Formula  Symmetry  Case  experiment  Theory  Result
PbCl2-type calcium fluoride  -  -  CaF2 (Fm-3m): band gap 12.6 eV  GW (G0W0@r2SCAN)  theoretical widest gap near the Fermi level 11.19 eV; theoretical gap between filled and empty levels 11.19 eV
K3Ta2PbO9  P-3m1  neutral O vacancy (next to 1 Pb and 1 Ta), 30-atom cell  -  PBEsol  density of states within about 0.4 eV of the Fermi level 0.006 states/eV per atom
Mg2Y2Cu intermetallic  Ibam  (100) face, film 12.7 angstroms in thickness  -  r²SCAN  surface energy 1.19 J/m2
barium iridium phosphide (BaIrP)  Cmce  -  -  r2SCAN+rVV10  energy of formation -1.09 eV/atom